Computed values

CoRu5Nb3Ta (space group #8) | DFT (r2SCAN) | average bond length from Nb to its 8 closest atoms 2.693 Å | average bond length from Ta to its 8 closest atoms 2.638 Å
Mo10Nb3TaTi2 (space group #47) | DFT (r2SCAN) | average bond length from Nb to its 8 closest atoms 2.758 Å